We ran optB88-vdW//r²SCAN+rVV10 on the reaction PH3 → PH2* + H* (with the H going to the surface's O) on a-HfO2 with a surface OH coverage of 6.7 per nm² (1.19 nm² of surface per supercell) (remark: r2SCAN+rVV10 missed its lab check on barriers; one patch of a glass that a learned potential made; other bonds change too) and found that its activation barrier relative to the adsorbed state is 0.97 eV and its energy of the transition state with respect to the separated reactants is 0.36 eV.
When the reaction H* + H* → H2(g) (recombinative desorption) at neighbouring atoms of two dimers in one row (Si-H and Ge-H) on H-covered Si(001)-2×1 (2.36 nm² cell) is calculated with HSE06-D3(BJ)//r²SCAN+rVV10 (remark: r2SCAN+rVV10 missed its lab check on barriers), the reaction barrier is 2.02 eV, the reverse activation energy from the adsorbed products is 0.05 eV and the maximum uphill energy along the full pathway through desorption, from any state to any later one is 2.05 eV.
We ran HSE06-D3(BJ)//r²SCAN+rVV10 with a ωB97M-V cluster correction on the reaction Si2H6(g) → SiH3* + SiH3* (dissociative adsorption) at the two atoms of one dimer (bare Si and bare Si) on otherwise H-saturated Si(001)(2×1) (slab model with a 2.36 nm² lateral cell) (remark: r2SCAN+rVV10 missed its lab check on barriers) and found that its Ea from the adsorbed state is 0.77 eV, its ETS − E(separated reactants) is 0.21 eV, its Ea,rev is 3.00 eV and its maximum uphill energy along the reaction pathway, from any state to any later one is 0.77 eV.
We ran rev-vdW-DF2//r²SCAN+rVV10 on the reaction Hf-O-H* + Ti(OMe)4 → Hf-O-Ti(OMe)3* + MeOH (next cycle's ligand exchange; following O-H* + HfCl4 → O-HfCl3* + HCl and then O-HfCl3* + H2O → O-HfCl2(OH)* + HCl and then O-HfCl2(OH)* + H2O → O-HfCl(OH)2* + HCl and then O-HfCl(OH)2* + H2O → O-Hf(OH)3* + HCl; the grafted Hf is bonded to one O and one OH of the surface) on α-cristobalite SiO2(101) surface with a single-silanol density of 4.9 nm⁻² (slab model with a 1.63 nm² lateral cell) (remark: r2SCAN+rVV10 missed its lab check on barriers) and found that its Ea from the adsorbed state is 0.82 eV, its ETS − E(separated reactants) is -1.06 eV, its reverse activation energy from the adsorbed products is 0.68 eV and its maximum uphill energy along the full pathway through desorption, from any state to any later one is 1.14 eV.
When the reaction Mo(CO)5* + H2 → Mo(CO)5(H2) (which leaves the surface) on Cu2O(100) with 5.6 bridging OH per nm² (a model of copper's native oxide), carrying the product of Mo(CO)6 → Mo(CO)5* + CO (1.43 nm² of surface per supercell) is calculated with optB88-vdW//r²SCAN+rVV10 (remark: not checked against measurements), the activation barrier relative to the adsorbed state is 0.76 eV, the energy of the transition state with respect to the separated reactants is 0.66 eV and the final-state energy with products adsorbed, relative to reactants at infinite separation is 0.32 eV.
When the reaction N-SiCl3* + H → N-SiCl2* + HCl (ligand's removal by a hydrogen atom; following N-H* + SiCl4 → N-SiCl3* + HCl; the grafted Si is bonded to one NH of the surface) on β-Si3N4(0001) surface with 6.0 NH2/nm² and 6.0 NH/nm² (slab model with a 1.50 nm² lateral cell) is calculated with RPBE//r²SCAN+rVV10 (remark: not checked against measurements; a lower path may exist), the Ea from the adsorbed state is 0.34 eV, the ETS − E(separated reactants) is 0.44 eV, the reverse activation energy from the adsorbed products is 0.61 eV and the maximum uphill energy along the full pathway through desorption, from any state to any later one is 0.44 eV.
We ran r²SCAN+rVV10 on the reaction Mo(NtBu)2(NMe2)2 → Mo(NtBu)2(NMe2)* + NMe2* (Mo(NtBu)2(NMe2)2 = bis(tert-butylimido)bis(dimethylamido)molybdenum) on Cu (111), bare (1.48 nm² of surface per supercell) (remark: this method missed its lab check on barriers) and found that its activation barrier relative to the adsorbed state is 0.83 eV and its energy of the transition state with respect to the separated reactants is -1.14 eV.
We ran r²SCAN+rVV10 on the reaction Mo(PhEt)2 → C16H19Mo* + H* (by C-H scission; Mo(PhEt)2 = bis(ethylbenzene)molybdenum) on Mo (110), bare (1.12 nm² of surface per supercell) (remark: this method missed its lab check on barriers; a lower path may exist; crowded by its periodic images; the adsorbed molecule has a nearly broken bond) and found that its activation barrier relative to the adsorbed state is 0.48 eV.
When the reaction SiPh(OMe)3 → C9H13O3Si* + H* (by C-H scission, with the H going to the surface's N; SiPh(OMe)3 = trimethoxy(phenyl)silane) on bare TiN(100) (1.16 nm² cell) is calculated with RPBE//r²SCAN+rVV10 (remark: r2SCAN+rVV10 missed its lab check on barriers; crowded by its periodic images), the activation barrier relative to the adsorbed state is 1.13 eV.
We ran HSE06-D3(BJ)//r²SCAN+rVV10 with a ωB97M-V cluster correction on the reaction C2H5* → H* + C2H4(g) (β-hydride elimination; the group's β H atom goes to the Si atom that bore the alkyl) at two bonded surface atoms (Si-C2H5 and C-H) on otherwise H-covered 4H-SiC(11-20) (1.07 nm² cell) (remark: not checked against measurements) and found that its reaction barrier is 4.79 eV and its reverse activation energy from the adsorbed products is 3.50 eV.
We ran r²SCAN+rVV10 on the reaction O-ZnEt* + N2O → O-Zn(OEt)* + N2 (oxidant's insertion; following O-H* + ZnEt2 → O-ZnEt* + C2H6; the grafted Zn is bonded to one O and one OH of the surface) on hydroxylated wurtzite ZnO(0001), with 5.6 bridging OH per nm² (1.08 nm² cell) (remark: not checked against measurements; a structure isn't fully relaxed; the polar slab has an unscreened field) and found that its Ea from the adsorbed state is 1.59 eV, its ETS − E(separated reactants) is 1.21 eV, its reverse activation energy from the adsorbed products is 4.12 eV and its maximum uphill energy along the full pathway through desorption, from any state to any later one is 1.59 eV.
We ran r²SCAN+rVV10 on the reaction O-H* + MoCl5 → O-MoCl4* + HCl at a full inhibitor layer of acetylacetone (enol) (bound by Hacac + OH* → C5H7O2* + H2O; 3.6 per nm²) on a-Al2O3 with a surface OH coverage of 7.2 per nm² (1.11 nm² of surface per supercell) (remark: not checked against measurements; a surface atom is drawn up, over an unknown barrier; an unconfirmed saddle; one patch of a glass that a learned potential made; the adsorbed precursor is ionized, so this holds only at about one per cell; the slab has a lower form) and found that its activation barrier relative to the adsorbed state is 1.97 eV.